At the r²SCAN+rVV10 level, La₃Nb₅Se₁₃ (C2/m, monoclinic) (spin-paired calculation) shows a ρ of 6.54 g/cc, a cohesive energy per atom of 5.42 eV per atom and a DOS at the Fermi level of 0.385 per eV per atom.

At the r²SCAN+U+rVV10 level, MnRhO₂(SeO₃) (P1̄, triclinic) shows a ρ of 5.29 g/cc and an energy above the convex hull of competing phases of 94 meV atom⁻¹.